With DFT (r2SCAN), we obtain for Mg₂SbO₂(AsO₄) [Cmcm] a hole mass (along a) of 1.9 m_e, a hole mass (along c) of 4.2 m_e and a hole mass (along b) of 13 m_e.
With r2SCAN+U, we obtain for Mn4FeO8 [C2/m] a hole mass (at 9° from the normal to the bc plane) of 0.55 m_e, a hole mass (along b) of 1.7 m_e and a hole mass (at 9° from c) of 2.5 m_e.
Calculations on Rb2KRuF6 [C2/m] with DFT (r2SCAN) yield a hole mass (at 13° from the normal to the bc plane) of 34 m_e.
Calculations on ilmenite NaBiO3 [R-3] with DFT (r2SCAN) yield a hole mass (in the ab plane) of 10 m_e and a hole mass (along c) of 17 m_e.
Calculations on Na3CoF6 [P21/c] with r2SCAN+U yield a hole mass (at 8° from c) of 21 m_e and a hole mass (along b) of 41 m_e.
Calculations on Na₅MnO₄ [Pmn2₁] with r2SCAN+U yield a hole mass (along a) of 15 m_e and a hole mass (along c) of 28 m_e.
Calculations on K₄OF₂ [Pbam] with DFT (r2SCAN) yield a hole mass (along c) of 3.5 m_e.
With r2SCAN+rVV10, we obtain for Ca8Bi4H2O [I4/mmm] a hole mass (in the ab plane) of 0.91 m_e and a hole mass (along c) of 0.19 m_e.
With DFT (r2SCAN), we obtain for Am(HF)(BF₄)₂F [P2₁/m] a hole mass (along b) of 7.9 m_e.
With r2SCAN+rVV10, we obtain for Cs₂KPaS₄ [P2/m] a hole mass (along b) of 1.1 m_e, a hole mass (at 6° from c) of 1.2 m_e and a hole mass (at 6° from the normal to the bc plane) of 2.4 m_e.
With DFT (r2SCAN), we obtain for Ba3CuSb2O9 [Cmc21] a hole mass (along b) of 2.1 m_e and a hole mass (along a) of 7.6 m_e.
With DFT (r2SCAN), we obtain for SrNdIO6 [P-31c] a hole mass (in the ab plane) of 7.2 m_e and a hole mass (along c) of 7.0 m_e.
Calculations on Ra₃TiO₅ [I4/mcm] with DFT (r2SCAN) yield a hole mass (in the ab plane) of 0.81 m_e.
With r2SCAN+rVV10, we obtain for CsP5 [Pmc21] a hole mass (along c) of 2.5 m_e, a hole mass (along a) of 2.8 m_e and a hole mass (along b) of 36 m_e.
Calculations on MgMoF6 [P-31c] with r2SCAN+U yield a hole mass (in the ab plane) of 28 m_e.
Calculations on TlInPo₂ [I4/mcm] with r2SCAN+rVV10 yield a hole mass (in the ab plane) of 0.27 m_e and a hole mass (along c) of 1.2 m_e.